Calculated properties

According to optB88-vdW//rev-vdW-DF2, the loss of one H atom from adsorbed N(CH3)2 to the Ru(0001) surface, leaving CH3NCH2* and H* (remark: not checked against measurements) has a reaction energy for separately adsorbed reactants and products of -0.30 eV.
At the RPBE//rev-vdW-DF2 level, CH3CH* → CH3* + CH* on Mo(110) (remark: not checked against measurements) shows a reaction energy for separately adsorbed reactants and products of -0.75 eV.
At the r2SCAN+rVV10 level, the etch step *IrF + *F → IrF2(g) (the Ir is an adatom, and takes F from the terrace) on Ir(111) with 1.0 F/nm² on the terrace (cell area 1.02 nm²) (remark: not checked against measurements; the open-shell product is less sure) shows an energy of reaction with the products at infinite separation of 4.32 eV and a desorption energy of the gaseous reaction product of 3.94 eV.
At the r2SCAN+rVV10 level, the reaction OH* + aniline → NHPh* + H2O on a-TiO2 slab with 4.1 surface OH per nm² (supercell area of 1.46 nm²) (remark: not checked against measurements; one patch of a glass that a learned potential made) shows a ΔEr for forming the adsorbed products from the non-interacting reactants of -0.80 eV, a ΔE_rxn (separated reactants → separated products) of 0.05 eV and a reaction energy for desorption of the gaseous product of 0.86 eV.
According to HSE06-D3(BJ)//r2SCAN+rVV10, the reaction [C11H19O2]* + MoCl5 → Cl* + [C11H19O2]MoCl4 at a full inhibitor layer of 2,2,6,6-tetramethyl-3,5-heptanedione (enol) (bound by Hthd + NH2* → C11H19O2* + NH3; 1.7 per nm²), less one molecule per cell, on amorphous Si3N4 with 4.3 NH2 and 4.3 NH per 100 Å² of surface (supercell area of 1.16 nm²) (remark: not checked against measurements; its edge-sharing tetrahedra may be unusually reactive; one patch of a glass that a learned potential made; the reference layer relaxed to a lower form; the slab has a lower form) has a ΔE_rxn (separated reactants → separated products) of -0.59 eV.
According to rev-vdW-DF2, the reaction Rh(MeCp)(chd)* + O* → Rh(cyclo[C(CH2)CHCHCHCH])(chd)* + OH* on Rh(111) (chd: 1,3-cyclohexadiene) (remark: this method puts whole depositions too far uphill) has a reaction energy for separately adsorbed reactants and products of -1.95 eV.
According to RPBE//r2SCAN+rVV10, the etch step *Ga + *AsH + HF(g) + HF(g) → *Ga-F + *AsH-H + HF(g) (HF splitting its H-F bond over Ga and AsH, with a second HF as the proton's relay) on GaAs(110), with one OH on each top Ga and one H on each top As (cell area 1.35 nm²) (remark: not checked against measurements; an adsorbed atom ends beneath the surface; the surface is metastable, as it has a lower form) has an overall reaction energy at the most favorable site found, separated reactants to separated products of 0.24 eV.
According to ωB97M-V//r2SCAN+rVV10, the reaction AsH3 → AsH2* + H* (with the H going to the surface's O) on a-Al2O3 slab with 7.2 surface OH per nm² (supercell area of 1.11 nm²) (remark: not checked against measurements; one patch of a glass that a learned potential made; the slab has a lower form) has a reaction energy with the products still adsorbed and the surface annealed, referenced to the separated reactants of -0.12 eV.
According to r2SCAN+rVV10//rev-vdW-DF2, the reaction CH3C(CH3)O* → CH3CCH3* + O* on Si-terminated C49-TiSi2(021) (axes a < c < b) (remark: not checked against measurements; the surface itself rearranges) has a reaction energy for separately adsorbed reactants and products of -0.58 eV.
At the r2SCAN+rVV10//rev-vdW-DF2 level, the loss of one H atom from adsorbed CH3N(CH)CH3 to the Co(0001) surface, leaving CH3N(C)CH3* and H* (remark: not checked against measurements) shows a reaction energy for separately adsorbed reactants and products of -0.56 eV.
At the r2SCAN+rVV10 level, the reaction [C5H7O2]* + Ru(tmm)(CO)3 → [C5H7O2]Ru(tmm)(CO)2* + CO (Ru(tmm)(CO)3 = tricarbonyl(trimethylenemethane)ruthenium) at a full inhibitor layer of acetylacetone (enol) (bound by Hacac → C5H7O2* + ½ H2; 2.7 per nm²) on bare W(110) (1.48 nm² cell) (remark: not checked against measurements) shows a ΔEr for forming the adsorbed products from the non-interacting reactants of 0.67 eV and a ΔE_rxn (separated reactants → separated products) of 2.52 eV.
At the optB88-vdW//rev-vdW-DF2 level, Mo(NH2)Cl4* → Mo(NH)Cl4* + H* on the Mo/N-terminated β-Mo2N(001) surface (remark: this method puts whole depositions too far uphill) shows a reaction energy for separately adsorbed reactants and products of 0.09 eV.
According to r2SCAN+rVV10, the reaction Ru(tmm)(CO)3 → C7H5O3Ru* + H* (by C-H scission; Ru(tmm)(CO)3 = tricarbonyl(trimethylenemethane)ruthenium) at a full inhibitor layer of trimethoxy(propyl)silane (bound by Si(nPr)(OMe)3 → SiC6H15O3* + ½ H2; 1.8 per nm²) on bare Pt(111) (1.67 nm² cell) (remark: not checked against measurements) has a ΔEr for forming the adsorbed products from the non-interacting reactants of 0.07 eV.
At the RPBE//rev-vdW-DF2 level, the cyclo[CH2CH2CHCHCH](ad) → HCp(ad) + H(ad) step on the mixed Al/Co termination of CoAl(110) (remark: not checked against measurements) shows a reaction energy for separately adsorbed reactants and products of -0.54 eV.
At the rev-vdW-DF2 level, CNH2(a) → CNH(a) + H(a) on Ti5Si3(0001)-Si/Ti (remark: not checked against measurements; the program warned about an electronic state) shows a reaction energy for separately adsorbed reactants and products of -1.44 eV.
According to r2SCAN+rVV10//rev-vdW-DF2, the reaction Al(C2H5)3* + ScCl3* → Al(C2H5)3Cl* + ScCl2* on Al/Sc-terminated Al3Sc(111) (remark: this method puts whole depositions too far uphill) has a reaction energy for separately adsorbed reactants and products of 1.17 eV.